First-principles data

hexagonal Ti2NBr (No. 187), carbon atom occupying a nitrogen lattice site, -1% biaxial strain in the (0001) plane (indexed on the ordered cell), 1 in 9; GGA-PBEsol; energy of substitution 1.83 eV
trigonal TiZrS3Se (No. 156), vanadium atom occupying a zirconium lattice site, substituted fraction x = 1/4; rev-vdW-DF2 (remark: doubtful); energy of substitution 2.37 eV
monoclinic Ba2LaNbO6 (No. 12), strontium atom occupying a lanthanum lattice site, substituted fraction x = 1/4; MACE-MPA-0 (machine-learned potential); energy of substitution 2.65 eV
triclinic BiSb5Se3Te6 (No. 1), cadmium atom occupying an antimony lattice site (site 5 of 5), substituted fraction x = 1/10; PET-OMAD-S (machine-learned potential) (remark: doubtful: it includes the strain energy of another functional's geometry); energy of substitution -0.25 eV
hexagonal HfSiC2 (No. 186), antimony atom occupying a silicon lattice site, +0.8% biaxial strain in the (0001) plane (indexed on the ordered cell), 1 in 8; GGA-PBEsol; energy of substitution 2.36 eV
rhombohedral GeSb2Se4 (No. 160), indium atom occupying a germanium lattice site, substituted fraction x = 1/4; DFT-LDA (remark: doubtful: it includes the strain energy of another functional's geometry); energy of substitution -0.38 eV
monoclinic Nb2WVO8 (No. 10), fluorine atom occupying an oxygen lattice site (next to 2 Nb and 1 W), substituted fraction x = 1/16; r2SCAN meta-GGA (remark: doubtful: it includes the strain energy of another functional's geometry); energy of substitution 0.37 eV
2H-MoTe2 (No. 194), tungsten atom occupying a molybdenum lattice site, 1-in-8 doping, with +2% equibiaxial strain parallel to (0001); vdW-DF-cx (remark: doubtful: it includes the strain energy of another functional's geometry); energy of substitution 0.69 eV
PbSn3O4, antimony atom occupying a lead lattice site in a sheet, substituted fraction x = 1/4; PET-OMat-S (machine-learned potential); energy of substitution 0.40 eV
RuNiSi (Pm), Mn substituting for Ni (site 4 of 4), 1 in 8; SevenNet-l3i5 (machine-learned potential); energy of substitution 0.24 eV
2H-SiC, nitrogen atom occupying a carbon lattice site, substituted fraction x = 1/18; r2SCAN meta-GGA; energy of substitution 0.79 eV
rock-salt TiN (Fm-3m), Se substituting for N, 1 in 16; SevenNet-l3i5 (machine-learned potential); energy of substitution 4.32 eV
orthorhombic CdMg3SeTe3 (No. 25), gallium atom occupying a magnesium lattice site (next to 1 Se and 3 Te), substituted fraction x = 1/12; WC (remark: doubtful: it includes the strain energy of another functional's geometry); energy of substitution 2.02 eV
zinc-blende GaAs, germanium atom occupying a gallium lattice site, substituted fraction x = 1/16; DFT-LDA (remark: doubtful: it includes the strain energy of another functional's geometry); energy of substitution 1.36 eV
trigonal MgZnSSe (No. 156), antimony atom occupying a sulfur lattice site (next to 4 Zn), substituted fraction x = 1/12; r2SCAN meta-GGA (remark: doubtful: it includes the strain energy of another functional's geometry); energy of substitution 3.01 eV
HfNbSnS6 (P3m1), Zr substituting for Hf, 1 in 4; PBE+D3(BJ); energy of substitution 0.07 eV